Computed values

| Crystal | Symmetry | Case | Functional | Result |
|---|---|---|---|---|
| HgZn3Se2Te2 | R3m | +2% uniaxial strain along [1-100], other dimensions held | CAM-B3LYP+SOC | computed smallest direct gap 2.404 eV; energy relative to the unstrained cell 2.919 meV/atom; uniaxial stress, positive in tension 1.675 GPa |
| CaCu2SiS4 | I-42m | - | optB88-vdW | computed smallest direct gap 2.011 eV |
| lithium hexahydridoplatinate(IV) | Fm-3m | +3.6% biaxial strain in the (001) plane, other dimensions held | HSE06 hybrid DFT | computed smallest direct gap 5.538 eV |
| HgAl2Se2 | R-3m | - | HSE06 hybrid DFT | computed smallest direct gap 2.324 eV |
| Mg3HgS3Te | Pmm2 | - | PBEsol+SOC | computed smallest direct gap 0.751 eV |
| Cu2CdPbS4 | I-42m | on the lattice of Cu2CdGeS4 | HISS+SOC | computed smallest direct gap 0.618 eV |
| Hg3MgS2Se2 | Cmm2 | - | r2SCAN meta-GGA | computed smallest direct gap 0.488 eV |
| CsRbLi4BiSb | Pmm2 | at 2 GPa | MN15 | computed smallest direct gap 2.068 eV |